DFT results

crystal & space group & theory & result \\
\hline
CuPt$_{2}$Sn & I4/mmm & r²SCAN & shortest Pt–Cu bond length 2.78 Å; shortest Pt–Sn bond length 2.78 Å \\
Ca3AuZn8 & R3m & r²SCAN & first-neighbor distance r(Zn–Zn) 2.65 Å; shortest Ca–Zn bond length 3.05 Å; shortest Au–Zn bond length 3.09 Å \\